Calculated properties

[ωB97M-V//ωB97X-D3(BJ)] the gas-phase dissociation Rh(CO)3⁺ → Rh(CO)2 + CO⁺ (remark: not checked against measurements): ΔE_diss(0 K) = 8.20 eV
[ωB97M-V//ωB97X-D3(BJ)] gas-phase dissociation B(NHMe)3⁺ → B(NHMe)2 + NHMe⁺ (rearranged) (remark: not checked against measurements): ΔE_diss(0 K) = 3.04 eV
[ωB97M-V//ωB97X-D3(BJ)] gas-phase elimination of an atomic bromine anion from YCl₂Br⁻ to leave YCl₂ (remark: not checked against measurements): ΔE_diss(0 K) = 2.89 eV
[ωB97M-V//ωB97X-D3(BJ)] gas-phase dissociation Ru(allyl)Br(CO)3⁻ (rearranged) → Ru(allyl)Br(CO)2⁻ + CO (remark: not checked against measurements): ΔE_diss(0 K) = 0.50 eV
[ωB97M-V//ωB97X-D3(BJ)] the gas-phase dissociation ZnEt(SH)⁺ → ZnEt + SH⁺ (remark: not checked against measurements): ΔE_diss(0 K) = 5.02 eV
[ωB97M-V//ωB97X-D3(BJ)] the gas-phase dissociation Ta(NEt2)2⁻ → Ta(NEt2) + NEt2⁻ (remark: not checked against measurements; a ground state's spin is unsure): ΔE_diss(0 K) = 3.36 eV
[ωB97M-V//ωB97X-D3(BJ)] the gas-phase dissociation FeCl3⁻ → FeCl2⁻ + Cl (remark: not checked against measurements; unsure, as CCSD(T) disagrees): ΔE_diss(0 K) = 4.33 eV
[ωB97M-V//ωB97X-D3(BJ)] gas-phase dissociation In(MeCp)Me⁻ (rearranged) → InMe⁻ + MeCp (remark: not checked against measurements): ΔE_diss(0 K) = 2.73 eV
[ωB97M-V//ωB97X-D3(BJ)] gas-phase NH₂ elimination from GaH₂(NH₂)⁻ yielding GaH₂⁻ (remark: not checked against measurements; the ion is at best metastable): ΔE_diss(0 K) = 2.60 eV
[ωB97M-V//ωB97X-D3(BJ)] gas-phase dissociation HfF4(NCMe)⁻ → HfF4⁻ + MeCN, NCMe: acetonitrile (remark: not checked against measurements): ΔE_diss(0 K) = 1.15 eV
[ωB97M-V//ωB97X-D3(BJ)] Br atom loss from the rearranged gas-phase CCl₂Br₂⁺ ion to give CCl₂Br⁺ (remark: not checked against measurements; the ion is at best metastable): ΔE_diss(0 K) = -0.06 eV
[ωB97M-V//ωB97X-D3(BJ)] the gas-phase dissociation HfH(iPr)3⁻ → Hf(iPr)3⁻ + H (remark: not checked against measurements; the ion is at best metastable): ΔE_diss(0 K) = 3.09 eV
[ωB97M-V//ωB97X-D3(BJ)] fragmentation of gas-phase RuF(CO)₂⁺ to CO⁺ and neutral RuF(CO) (remark: not checked against measurements; a ground state's spin is unsure): ΔE_diss(0 K) = 7.31 eV
[ωB97M-V//ωB97X-D3(BJ)] cleavage of free RuOCl⁺ into RuO and Cl with the charge retained on the Cl fragment (remark: not checked against measurements): ΔE_diss(0 K) = 7.61 eV
[ωB97M-V//ωB97X-D3(BJ)] gas-phase reaction H₂CS⁻ → CH₂⁻ + S (remark: not checked against measurements): ΔE_diss(0 K) = 5.53 eV
[ωB97M-V//ωB97X-D3(BJ)] gas-phase dissociation CF2=CFCH=CH2⁻ → CH2CHCFCF + F⁻, parent molecule: 1,1,2-trifluoro-1,3-butadiene (remark: not checked against measurements): ΔE_diss(0 K) = 2.25 eV